Simulation summary

[r²SCAN] Hf2NiAg3 (P4mm), (110)-oriented surface, 9.7 Å slab (remark: doubtful): workfunction = 4.5 eV
[HSE12s] Ti9Sc2Al25 (Cm), short dopant–dopant distance (remark: doubtful: it includes the strain energy of another functional's geometry): energy change ΔE on forming the pair from isolated defects = 0.614 eV
[GGA-PBEsol] MgMnRhPt (F-43m), (110)-oriented surface, 6.5 Å slab: theoretical band gap E_g = 0.0 eV
[HSE06] Nb6VPt (I4/mmm), (100)-oriented surface, 6.8 Å slab: DOS near E_F (about ±0.2 eV) = 0.904 states/eV per atom
[r²SCAN] NbVC (P3m1), neutral Nb vacancy (site 1 of 3), 36-atom cell: mean outward NN displacement Δr around the defect = 0.032 Å, largest displacement magnitude among host-lattice atoms = 0.082 Å
[optB88-vdW] CaIn2Ge2 (P-3m1), (11-20) surface, 4.4 Å film (remark: doubtful: it includes the strain energy of another functional's geometry): surface energy = 0.7 J/m^2
[r2SCAN+rVV10] Ti4CoPd (P4/mmm), (101)-oriented surface, 11.4 Å slab (remark: doubtful: it includes the strain energy of another functional's geometry): surface energy = 2.5 J/m^2
[r²SCAN] Cs2TaBrCl3I2 (Fmm2): cell volume per atom = 37 A^3/atom
[GGA-PBEsol] MgCd2O3 (Cmc21), (100) surface, 5.3 Å film: surface energy = 1.0 J/m^2
[SevenNet-0 (machine-learned potential)] La2Cr2CSi2 (I4/mmm), (100) surface, 4.0 Å film: surface energy = 1.1 J/m^2
[r²SCAN] HfCoSi2 (Cmcm), (100) surface, 9.3 Å film: workfunction = 4.6 eV
[rev-vdW-DF2] ordered Ba0.5Ca1.5Ge (Pmc21), (110)-oriented surface, 4.3 Å slab (remark: doubtful: it includes the strain energy of another functional's geometry): surface energy = 0.7 J/m^2